Simulation summary

Within r2SCAN+rVV10, a sheet of GeS (keeping the GeSe lattice) is found to have a hole mass (harmonic mean over directions) of 0.285 m_e.

Within PW91, PbSnSe2 [P4/mmm, No. 123] is found to have a bulk modulus of 50 GPa.

Within PBEsol, Ba4HfO6 [R-3c, No. 167] (uniaxial [0001] strain of +1%) is found to have a mean transverse strain of -0.248 %.

MgMnGeO5 [C2/c] was studied in PBE+U, where its net magnetic moment equals 0.38 μB/atom.

Within HSE06@PBE, K2ClBr [R-3m] is found to have a calculated band gap of 5.61 eV.

Within MACE-MPA-0+D3(BJ) (machine-learned potential), CdHg2ZnTe4 [Pmm2, No. 25] (uniaxial [001] strain of -1.2%) is found to have an energy relative to the unstrained cell of 0.307 meV/atom and a uniaxial stress, positive in tension of -0.240 GPa.

CdSnO2 [P4mm, No. 99] was studied in PBE, where its volume equals 18.7 Å³/atom.

Ge2Si [I-4m2, No. 119] (biaxially strained by +2% in the (110) plane, cell otherwise fixed) was studied in LDA, where its calculated smallest direct gap equals 0.391 eV.

Pd3Co5Si8 [Cm] (+1% uniaxial strain along [100]) was studied in PBE, where its density of states within about 0.4 eV of the Fermi level equals 0.338 states/eV per atom, its energy relative to the unstrained cell equals 0.660 meV/atom and its uniaxial stress, positive in tension equals 1.726 GPa.

NaCdSb [Pnma, No. 62] (biaxially strained by +1.6% in the (001) plane) was studied in r2SCAN, where its energy relative to the unstrained cell equals 1.886 meV/atom and its mean in-plane stress, positive in tension equals 0.853 GPa.

Cd2HgS2Se [P3m1, No. 156] was studied in PBE+D3(BJ), where its bulk modulus equals 53 GPa.

Within r2SCAN, CoNi3Si8 [Pm-3m, No. 221] is found to have a formation energy of -0.40 eV/atom.

TiWAl4 [Amm2] was studied in PW91, where its density of states within about 0.2 eV of the Fermi level equals 0.445 states/eV per atom.

Within PBE, Li2CdSiO4 [C2/m, No. 12] (biaxially strained by +2.4% in the (001) plane, cell otherwise fixed) is found to have a mean electron effective mass of 0.40 m_e.

Within r2SCAN, V2MoRu [Fm-3m] (at 1.5 GPa) (remark: without LO-TO splitting) is found to have a highest zone-center phonon frequency of 258 cm-1.

Within r2SCAN+rVV10, Ge2Si5C5 [Cm, No. 8] (+3.38% shear, axes [010] and [100]) is found to have a density of states within about 0.4 eV of the Fermi level of 0.122 states/eV per atom.

Within PBE+D3(BJ), W2Mo2SSe7 [Cm, No. 8] (biaxially strained by -1.5% in the (100) plane) is found to have a hole mass (harmonic mean over directions) of 0.994 m_e, an energy relative to the unstrained cell of 6.625 meV/atom and a mean in-plane stress, positive in tension of -3.721 GPa.

CoCuSn2 [P-3m1, No. 164] (biaxially strained by -1.5% in the (11-20) plane, cell otherwise fixed) was studied in PET-MAD-S 1.6 (machine-learned potential), where its energy relative to the unstrained cell equals 5.623 meV/atom and its mean in-plane stress, positive in tension equals -3.521 GPa.

TiMoCo [Ima2, No. 46] (biaxially strained by -1.2% in the (100) plane) was studied in RPBE, where its density of states within about 0.2 eV of the Fermi level equals 1.010 states/eV per atom.

LaMnZn2 [P4/mmm, No. 123] (uniaxial [100] strain of -3%) was studied in PBE, where its net magnetic moment equals 0.79 μB/atom.

Y2HfTiO7 [Cm, No. 8] was studied in PBE, where its mean electron effective mass equals 2.39 m_e.

Nb2TiWO8 [Cm, No. 8] was studied in r2SCAN, where its lattice constant a equals 12.50 Å, its lattice constant b equals 3.989 Å, its lattice constant c equals 6.394 Å, its density equals 5.961 g/cm³, its mean distance to the nearest neighbour equals 1.916 Å and its β of the conventional cell equals 107.6 °.

LuTaO4 [P2/c, No. 13] (biaxially strained by +1.5% in the (001) plane) was studied in PBE, where its longest distance from Lu to its first shell of neighbours equals 2.329 Å and its strain normal to the (001) plane equals -1.107 %.

Ba3SrZr2Pb2O12 [I4mm, No. 107] was studied in PBE, where its mean electron effective mass equals 0.22 m_e.